Computed values

According to HSE06, Ga3AlP4 (P-1) has a calculated widest gap near the Fermi level of 1.320 eV and a calculated gap between filled and empty levels of 1.320 eV. According to HSE06, a two-dimensional (2D) nanosheet of In<sub>2</sub>Sb<sub>4</sub>Se<sub>4</sub>Te<sub>5</sub> has a calculated widest gap near the Fermi level of 0.759 eV and a calculated gap between filled and empty levels of 0.759 eV. At the SCAN+rVV10 level, monoclinic ZrSe<sub>2</sub>I<sub>2</sub> (C2/m) shows a calculated band gap of 1.45 eV. At the TASK level, hexagonal CaCu<sub>2</sub>Zn<sub>3</sub> (P6/mmm) shows a density of states within about 0.4 eV of the Fermi level of 0.403 states/eV per atom.